Calculated properties

formula	system	method	remark	result
the reaction Hf(CH3O)(MeCp)2(CH3)(NH2)* → Hf(CH3O)(MeCp)2(CH3)(NH)* + H* on Hf/N-terminated HfN(100)	-	harmonic transition-state theory on RPBE//rev-vdW-DF2	DFT didn't follow the whole path	log10 kf(200 °C) in s⁻¹ 3.3; log10 kf(300 °C) in s⁻¹ 5.0; log10 kf(400 °C) in s⁻¹ 6.3; log10(k_rev/s⁻¹) at 300 °C, per site at unit coverages 0.0
reaction Ti(cyclo[CCHCHCHCH])* → Ti* + cyclo[CCHCHCHCH]* on Si/Ti-terminated C54-TiSi2(131) (axes a < b < c)	-	harmonic transition-state theory on rev-vdW-DF2	this method missed its lab check on barriers; DFT didn't follow the whole path	log10 kf(200 °C) in s⁻¹ -6.2; log10 kf(300 °C) in s⁻¹ -2.8; log10 kf(400 °C) in s⁻¹ -0.4; log10(k_rev/s⁻¹) at 300 °C, per site at unit coverages 1.7
H-transfer step from adsorbed AlHF2 to the Pt(111) surface, AlHF2* → AlF2* + H*	-	harmonic transition-state theory on optB88-vdW//rev-vdW-DF2	the same calculation in rev-vdW-DF2 missed its lab check on barriers; the saddle is mainly another motion than the bond's breaking	log10 kf(200 °C) in s⁻¹ 12.6; log10 kf(300 °C) in s⁻¹ 12.6; log10 kf(400 °C) in s⁻¹ 12.6; log10(k_rev/s⁻¹) at 300 °C, per site at unit coverages -0.9; reactive sticking coefficient at 300 °C (log10) 0.0
cleavage of Al(CH3)2Cl2* into Al(CH3)2Cl* and Cl* on Al/Cu-terminated η2-CuAl(001) (setting with b shortest and a longest)	-	harmonic transition-state theory on r²SCAN+rVV10//rev-vdW-DF2	the same calculation in rev-vdW-DF2 missed its lab check on barriers; no saddle, as the path falls straight to the products	log10 kf(200 °C) in s⁻¹ 13.0; log10 kf(300 °C) in s⁻¹ 13.0; log10 kf(400 °C) in s⁻¹ 12.9; log10(k_rev/s⁻¹) at 300 °C, per site at unit coverages 11.0
conversion of surface-bound CH3OH to surface-bound CH3O and one H adatom on Ru(0001) with acac preadsorbed at an areal density of 2.5 nm⁻²	1.59 nm² cell, acac: acetylacetonate	harmonic transition-state theory on rev-vdW-DF2	this method missed its lab check on clean surfaces' barriers	log10 kf(200 °C) in s⁻¹ 9.4; log10 kf(300 °C) in s⁻¹ 10.1; log10 kf(400 °C) in s⁻¹ 10.7; log10(k_rev/s⁻¹) at 300 °C, per site at unit coverages 5.0
F-transfer step from adsorbed Al(CH3)F2 to the Rh(100) surface, Al(CH3)F2* → Al(CH3)F* + F*	-	harmonic transition-state theory on RPBE//rev-vdW-DF2	-	log10 kf(200 °C) in s⁻¹ 3.4; log10 kf(300 °C) in s⁻¹ 5.1; log10 kf(400 °C) in s⁻¹ 6.2; log10(k_rev/s⁻¹) at 300 °C, per site at unit coverages 12.1; reactive sticking coefficient at 300 °C (log10) -7.7
surface reaction SiHCH2CHCH2(a) → CH2CHCH2(a) + SiH(a) on NiSi(010) terminated by both Ni and Si atoms (cell with b < a < c)	-	harmonic transition-state theory on RPBE//rev-vdW-DF2	-	log10 kf(200 °C) in s⁻¹ 3.4; log10 kf(300 °C) in s⁻¹ 5.1; log10 kf(400 °C) in s⁻¹ 6.3; log10(k_rev/s⁻¹) at 300 °C, per site at unit coverages 5.0
the reaction WOF4* + H* → WOF3* + HF* on Si-terminated tetragonal WSi2(112) precovered with 7.2 H per nm²	1.24 nm² cell	harmonic transition-state theory on r²SCAN+rVV10//rev-vdW-DF2	the same calculation in rev-vdW-DF2 missed its lab check on clean surfaces' barriers; the layer rearranges into a higher form than its reference, and a lower one may exist; may be too fast, as any rise to the separated fragments isn't counted	log10 of the site-normalized forward rate constant in s⁻¹ at unit coverages, 200 °C -1.5; log10 of the site-normalized forward rate constant in s⁻¹ at unit coverages, 300 °C 1.1; log10 of the site-normalized forward rate constant in s⁻¹ at unit coverages, 400 °C 2.9
adsorbed-state dissociation Co(CH3N(CH3)CH2CHN(CH3)CH3)Cl2* → CoCl2* + CH3N(CH3)CH2CHN(CH3)CH3* on CoSi2(110) terminated by both Co and Si	-	harmonic transition-state theory on RPBE//rev-vdW-DF2	the barrier may be too low, as DFT didn't follow the whole path	log10 kf(200 °C) in s⁻¹ 11.0; log10 kf(300 °C) in s⁻¹ 11.4; log10 kf(400 °C) in s⁻¹ 11.7; log10(k_rev/s⁻¹) at 300 °C, per site at unit coverages 2.9
reaction SiH3Cl* → SiH2Cl* + H* on Si-terminated IrSi(011) (axes b < a < c) precovered with 4.4 PF3 per nm²	cell cross-section 1.57 nm^2	harmonic transition-state theory on optB88-vdW//rev-vdW-DF2	the same calculation in rev-vdW-DF2 missed its lab check on clean surfaces' barriers	log10 kf(200 °C) in s⁻¹ 7.9; log10 kf(300 °C) in s⁻¹ 8.4; log10 kf(400 °C) in s⁻¹ 8.7; log10(k_rev/s⁻¹) at 300 °C, per site at unit coverages 6.4
the reaction Ir(hfac)(CO)2* → Ir(CF3C(O)CC(CF3)O)(CO)2* + H* on Ir(211) precovered with 2.2 Si per nm²	1.82 nm² cell, hfac: hexafluoroacetylacetonate	harmonic transition-state theory on rev-vdW-DF2	this method missed its lab check on clean surfaces' barriers; may be too fast, as any rise to the separated fragments isn't counted	log10 kf(200 °C) in s⁻¹ 7.4; log10 kf(300 °C) in s⁻¹ 8.5; log10 kf(400 °C) in s⁻¹ 9.3; reactive sticking coefficient at 300 °C (log10) 0.0
splitting of Al(CH2CHCH2)(C2H5)* into Al(C2H5)* and CH2CHCH2* on the Ni2Al3(10-11) surface with aluminum as the outermost layer	-	harmonic transition-state theory on optB88-vdW//rev-vdW-DF2	the same calculation in rev-vdW-DF2 missed its lab check on barriers; the saddle has no imaginary mode on a rigid slab	log10 kf(200 °C) in s⁻¹ 12.3; log10 kf(300 °C) in s⁻¹ 12.3; log10 kf(400 °C) in s⁻¹ 12.3; log10(k_rev/s⁻¹) at 300 °C, per site at unit coverages 7.1
reaction Ru(EtCp)2* + H* → Ru(EtCp)* + EtCpH* on Al-terminated RuAl(100) precovered with 13.6 H per nm²	1.61 nm² cell, EtCpH: 1-ethylcyclopentadiene	harmonic transition-state theory on RPBE//rev-vdW-DF2	only an estimate, as no saddle converged; may be too fast, as any rise to the separated fragments isn't counted	log10 of the site-normalized forward rate constant in s⁻¹ at unit coverages, 200 °C -6.9; log10 of the site-normalized forward rate constant in s⁻¹ at unit coverages, 300 °C -3.6; log10 of the site-normalized forward rate constant in s⁻¹ at unit coverages, 400 °C -1.3
surface reaction TaCl5_ad → TaCl4_ad + Cl_ad on Al-terminated Al3Ta(110) in the presence of 17.9 coadsorbed Ta per nm²	cell cross-section 1.4 nm^2	harmonic transition-state theory on optB88-vdW//rev-vdW-DF2	the same calculation in rev-vdW-DF2 missed its lab check on clean surfaces' barriers; an adsorbed state may be short-lived; it may split as it lands; may be too fast, as any rise to the separated fragments isn't counted; further bonds break past the saddle	log10 kf(200 °C) in s⁻¹ 12.3; log10 kf(300 °C) in s⁻¹ 12.4; log10 kf(400 °C) in s⁻¹ 12.4
the reaction AlH3(N(CH3)3)* → AlH3* + N(CH3)3* on Al-terminated Al3Ti(110) precovered with 17.1 Al per nm²	1.4 nm² cell	harmonic transition-state theory on r²SCAN+rVV10//rev-vdW-DF2	the same calculation in rev-vdW-DF2 missed its lab check on clean surfaces' barriers; may be too fast, as any rise to the separated fragments isn't counted	log10 kf(200 °C) in s⁻¹ 2.9; log10 kf(300 °C) in s⁻¹ 4.8; log10 kf(400 °C) in s⁻¹ 6.0; reactive sticking coefficient at 300 °C (log10) -3.3
SiH3Cl* → SiH2Cl* + H* on Co/Si-terminated CoSi(100) with 1.9 Cp/nm² preadsorbed	cell cross-section 1.56 nm^2	harmonic transition-state theory on r²SCAN+rVV10//rev-vdW-DF2	the same calculation in rev-vdW-DF2 missed its lab check on clean surfaces' barriers; it may split as it lands; the slab's lower magnetic state isn't used	log10 kf(200 °C) in s⁻¹ 8.4; log10 kf(300 °C) in s⁻¹ 9.3; log10 kf(400 °C) in s⁻¹ 10.0